DFT results

Formula & Space group & Method & Result \\
\hline
Cd3(SeO3)2Cl2 & C2/m & DFT-r2SCAN & conduction-band density-of-states effective mass 1.1 mₑ; conduction-band effective DOS at 300 K 2.8e+19 per cm³; energy separation to the next conduction band 0.88 eV; effective mass (holes) 1.7 mₑ; valence-band density-of-states effective mass 3.0 mₑ; effective valence band density of states (300 K) 1.3e+20 per cm³ \\
Zr2Ni2InSb & I-42d & DFT-r2SCAN & conduction-band density-of-states effective mass 1.6 mₑ; conduction-band effective DOS at 300 K 5e+19 per cm³; energy separation to the next conduction band 0.00 eV; effective mass (holes) 1.4 mₑ; valence-band density-of-states effective mass 5.3 mₑ; effective valence band density of states (300 K) 3e+20 per cm³ \\
SrCaFe(PO4)2 & P-1 & r²SCAN+U & conduction-band density-of-states effective mass 7.9 mₑ; conduction-band effective DOS at 300 K 5.6e+20 per cm³; CB1–CB2 separation within the CBM spin channel 0.00 eV; valence-band density-of-states effective mass 23 mₑ; effective valence band density of states (300 K) 2.7e+21 per cm³; splitting between the top valence band and the next same-spin band 0.35 eV \\
KLa2PtO5 & P4/mbm & DFT-r2SCAN & conduction-band density-of-states effective mass 16 mₑ; conduction-band effective DOS at 300 K 1.6e+21 per cm³; CB1–CB2 separation within the CBM spin channel 0.00 eV; effective mass (holes) 5.5 mₑ; valence-band density-of-states effective mass 5.9 mₑ; effective valence band density of states (300 K) 3.6e+20 per cm³ \\
MnTiF6 & R-3 & r²SCAN+U & conduction-band density-of-states effective mass 33 mₑ; conduction-band effective DOS at 300 K 4.8e+21 per cm³; CB1–CB2 separation within the CBM spin channel 0.00 eV; effective mass (holes) 14 mₑ; valence-band density-of-states effective mass 18 mₑ; effective valence band density of states (300 K) 2e+21 per cm³ \\
CsRbSnCl4 & I4mm & r²SCAN+rVV10 & conduction-band density-of-states effective mass 0.94 mₑ; conduction-band effective DOS at 300 K 2.3e+19 per cm³; energy separation to the next conduction band 0.00 eV; effective mass (holes) 0.24 mₑ; valence-band density-of-states effective mass 0.84 mₑ; effective valence band density of states (300 K) 1.9e+19 per cm³ \\
Cs2GaNpCl6 & Fm-3m & r²SCAN+rVV10 & conduction-band density-of-states effective mass 30 mₑ; conduction-band effective DOS at 300 K 4.2e+21 per cm³; CB1–CB2 separation within the CBM spin channel 0.00 eV; effective mass (holes) 21 mₑ; valence-band density-of-states effective mass 11 mₑ; effective valence band density of states (300 K) 8.7e+20 per cm³ \\
CsCd4As3 & P4/mmm & r²SCAN+rVV10 & conduction-band density-of-states effective mass 0.16 mₑ; conduction-band effective DOS at 300 K 1.7e+18 per cm³; energy separation to the next conduction band 0.01 eV; effective mass (holes) 0.72 mₑ; valence-band density-of-states effective mass 0.80 mₑ; effective valence band density of states (300 K) 1.8e+19 per cm³ \\
CsNaSrCl4 & P21/m & r²SCAN+rVV10 & conduction-band density-of-states effective mass 0.46 mₑ; conduction-band effective DOS at 300 K 7.9e+18 per cm³; energy separation to the next conduction band 1.15 eV; effective mass (holes) 3.3 mₑ; valence-band density-of-states effective mass 6.6 mₑ; effective valence band density of states (300 K) 4.3e+20 per cm³ \\
RbLiCdS2 & I-4m2 & r²SCAN+rVV10 & conduction-band density-of-states effective mass 0.27 mₑ; conduction-band effective DOS at 300 K 3.6e+18 per cm³; energy separation to the next conduction band 1.58 eV; effective mass (holes) 1.2 mₑ; valence-band density-of-states effective mass 1.9 mₑ; effective valence band density of states (300 K) 6.7e+19 per cm³ \\
Na3LiZr3Se8 & R-3m & DFT-r2SCAN & conduction-band density-of-states effective mass 2.2 mₑ; conduction-band effective DOS at 300 K 8.2e+19 per cm³; energy separation to the next conduction band 0.00 eV; effective mass (holes) 0.97 mₑ; valence-band density-of-states effective mass 2.3 mₑ; effective valence band density of states (300 K) 8.9e+19 per cm³ \\
SrLuCuSe3 & Cmcm & DFT-r2SCAN & conduction-band density-of-states effective mass 0.64 mₑ; conduction-band effective DOS at 300 K 1.3e+19 per cm³; energy separation to the next conduction band 0.41 eV; effective mass (holes) 0.79 mₑ; valence-band density-of-states effective mass 0.95 mₑ; effective valence band density of states (300 K) 2.3e+19 per cm³ \\